ordered Hf0.5Zr0.5O2 [Pc], Pt substituting for Hf (PtHf), spin magnetic moments of 0 and 1 μB in charge states -2 and -3, respectively, metastable in charge state -2 by DD-r2SCAN (remark: it has rearranged away from the named sites; one charge is never the lowest (negative U); the host also self-traps holes; such values missed their lab check) → spectral width of the emission at T = 0 K (h⁺ capture, initial q = -3) 0.53 eV
4H-SiC, Re substituting for Si (ReSi), h configuration on the Si sublattice, M(q = 0) = 1 μ_B, M(q = -1) = 0 μ_B by HSE06 (remark: such values missed their lab check) → spectral width of the emission at T = 0 K (h⁺ capture, initial q = -1) 0.31 eV
monoclinic HfO2 [P21/c], Au on Hf's site, net spin 0 μB at charge -1 and 1 μB at charge -2 by HSE06 (remark: such values missed their lab check) → spectral width of the emission at T = 0 K (e⁻ capture, initial q = -1) 0.61 eV
zinc-blende SiGe [F-43m], Hg on Si's site, an ordered alloy, net spin 2 μB at charge 0 and 1 μB at charge -1 by HISS (remark: the spin is unsure; such values missed their lab check) → spectral width of the emission at T = 0 K (h⁺ capture, initial q = -1) 0.09 eV